First-principles data

With optB88-vdW, we obtain for ScVSi2 [No. 31] a formation energy of -0.55 eV per atom.
Calculations on a sheet of TaS2 with SevenNet-l3i5 (machine-learned potential) (remark: doubtful: it includes the strain energy of another functional's geometry) yield a formation energy of -1.05 eV per atom.
Calculations on a sheet of InGaSeTe (two layers, turned 180°, Se over In) with r2SCAN+D3(BJ) (remark: doubtful) yield an ionization potential of 5.05 eV.
With PBEsol, we obtain for BaSrW2O6 [P4/mmm] a density of states within about 0.4 eV of the Fermi level of 0.330 states/eV per atom.